Compound, Space group, Case, Method, Remark, Result
trigonal Nb6CN2, "P312, #149", "point defect F_{N} (site 2 of 2), 1 in every 6 substituted", SevenNet-l3i5 (machine-learned potential), -, energy of substitution 0.87 eV
ZnNbF6, R-3, "(11-20) surface, 10.5 Å film", GGA-PBEsol, -, surface energy 0.58 J/m2
orthorhombic MoW2O8, "Amm2, #38", -, HSE, -, density of states within about 0.4 eV of the Fermi energy 0.145 states/eV per atom
monoclinic ScTl2BiSe4, "P2/m, #10", "point defect V_{Tl} (q = 0) (site 2 of 2), periodic cell with 32 atoms", GGA-PBEsol, -, computed largest gap near EF 0.542 eV; computed ε(lowest unoccupied) − ε(highest occupied) 0.000 eV
monoclinic Cd2HgSe3, "P21, #4", "point defect Cd_{Hg} (q = 0), 24-atom supercell, referenced to the pure elements", HSE, doubtful: it includes the strain energy of another functional's geometry, E_f -0.91 eV
(110) cubic MgScRhPt surface, "F-43m, #216", 8.9 Å thin film, GGA-PBEsol, doubtful, density of states within about 0.2 eV of the Fermi energy 0.372 states/eV per atom
(010) orthorhombic HfRh6Al5 surface, "Cmmm, #65", 6.3 Å thin film, GGA-PBEsol, doubtful, density of states within about 0.2 eV of the Fermi energy 0.719 states/eV per atom
monoclinic Si3Ge5, "Cm, #8", -, rSCAN, -, computed energy band gap 0.50 eV
tetragonal La2Pd4Ge3Si, "P-4m2, #115", "point defect V_{Ge} (q = 0) (5-fold site), 30-atom supercell, referenced to the pure elements", r²SCAN, -, E_f 2.43 eV
(110) tetragonal BaCuBi surface, "I41md, #109", 5.0 Å thin film, HSE, doubtful: it includes the strain energy of another functional's geometry, surface energy 0.50 J/m2
LaPd2Ga, R-3m, "(11-20) surface, 6.6 Å film", rev-vdW-DF2, -, computed energy band gap 0.00 eV
(11-20) hexagonal SrNiCuSi surface, "P-6m2, #187", 8.1 Å thin film, HISS, -, work function φ 3.43 eV
(10-10) rhombohedral Mg5Y surface, "R32, #155", 8.0 Å thin film, HSE, -, computed energy band gap 0.00 eV
(010) orthorhombic Hg3Zn2SeTe4 surface, "Imm2, #44", 8.9 Å thin film, HSE, -, computed energy band gap 1.44 eV
(11-20) rhombohedral AuSn2Bi surface, "R3m, #160", 4.3 Å thin film, r²SCAN, doubtful, density of states within about 0.2 eV of the Fermi energy 0.554 states/eV per atom
(110) tetragonal Hf3Zr2CN4 surface, "I4/mmm, #139", 9.1 Å thin film, HSE12s, -, density of states within about 0.2 eV of the Fermi energy 0.273 states/eV per atom